Calculated properties

r²SCAN predicts that a vacancy of O next to interstitial H in rutile TiO2 [P42/mnm] (charge +1) (remark: such values missed their lab check; the H fills the vacancy) has an initial-state ΔBE(O 1s) vs. defect-free crystal (single atom at r = 2.5 Å from defect center) of 0.01 eV, an initial-state O 1s core-level binding-energy shift relative to the perfect crystal, averaged over 8 atoms 2.7 Å from the defect center of 0.01 eV, an initial-state O 1s core-level binding-energy shift relative to the perfect crystal, averaged over 2 atoms 2.9 Å from the defect center of -0.01 eV, an initial-state O 1s core-level binding-energy shift relative to the perfect crystal, averaged over 2 atoms 3.3 Å from the defect center of -0.09 eV, an initial-state O 1s core-level binding-energy shift relative to the perfect crystal, averaged over 2 atoms 3.9 Å from the defect center of 0.19 eV and an initial-state ΔBE(O 1s) vs. defect-free crystal (single atom at r = 4.0 Å from defect center) of 0.18 eV.